Formula & Space group & Case & Theory & Remark & Result & measured \\
\hline
kotoite (Mg3B2O6) & - & (010) biaxial strain, ε = -1.5% & DFT (PBEsol) & - & me* 0.45 m₀ & - \\
Cd2PCl & R3m, no. 160 & - & PET-OMat-S (machine-learned potential) & - & B0 24 GPa & - \\
15R-SiC & R3m, no. 160 & (0001) biaxial strain, ε = +1% & AM05 & - & calculated minimum vertical band gap 3.136 eV & unstrained SiC (3C, F-43m): smallest direct gap = 5.8 eV (X5v-X1c critical point transition, assigned with band calculation, reflectivity) \\
Y3Ag2HgMg3 & Amm2, no. 38 & - & PET-OMAD-S (machine-learned potential) & - & min. optical phonon freq. at Γ (imag. as negative) 48.88 cm⁻¹ & - \\
WZrS4 & C2/m, no. 12 & at 3 GPa & GFN1-xTB (tight binding) & doubtful: it relaxed to a cell whose proportions differ from the given one's by over 8% & mean atomic volume 18.1 A^3/atom & - \\
SnGeSi2O8 & Cmm2 & - & SevenNet-l3i5 (machine-learned potential) & - & mean atomic volume 9.5 A^3/atom & - \\
In2GeSiO7 & Cm, no. 8 & (100) biaxial strain, ε = +0.8% & SevenNet-0 (machine-learned potential) & - & mean atomic volume 13.0 A^3/atom & - \\
Gd5Ir2Zn4 & Pbam, no. 55 & - & PBE+U & - & cell length a 7.762 Å; unit cell dimension b 17.30 Å; cell parameter along the c axis 3.721 Å & - \\